First-principles data

- Ba2Sb2Se5 (P21/c): MACE-MPA-0 (machine-learned potential) lowest zone-centre optic mode frequency (negative when imaginary) -70.49 cm⁻¹
- orthorhombic yttrium indium oxide, under +2.25% shear between [001] and [010]: r2SCAN meta-GGA lowest zone-centre optic mode frequency (negative when imaginary) 50.27 cm⁻¹, mean electronic dielectric constant ε∞ 4.223, orientationally averaged refractive index in the long-wavelength limit 2.055
- BaSb2O6 (P4/mmm), +1% biaxial strain in the (001) plane: PET-OMAD-S (machine-learned potential) lowest zone-centre optic mode frequency (negative when imaginary) 83.80 cm⁻¹
- cupric oxide (CuO) (P4₂/mmc): DFT-LDA lowest zone-centre optic mode frequency (negative when imaginary) 181.0 cm⁻¹